formula, space group, theory, bulk elastic modulus [GPa]
Dy₂CoGa₈, P4/mmm, r2SCAN, 87
GdFeSi, P4/nmm, r2SCAN, 84
Ca3ScIn4, P4/mmm, r2SCAN, 44
MnIn2SeS3, P1, r2SCAN+rVV10, 35